DFT results

1. V2N [No. 162], O bound to the V vacancy, O with 5 V and 2 N neighbors, incl. V vacancy formation, μ_O from H2O with H2 as product, μ_V from pure V: PBEsol on rescaled r²SCAN geometries (remark: not checked against measurements) E_sol (no ZPE) 2.22 eV, dissolution energy with r2SCAN zero-point correction 2.02 eV
2. Ta4N3 [No. 139], Fe atom occupying a Ta lattice site (Fe_Ta), rocksalt superstructure with ordered vacancies, minimum over the inequivalent sites: RPBE on r²SCAN geometries (remark: not checked against measurements) dissolution energy of Fe with elemental bulk Fe and Ta as reference states 1.34 eV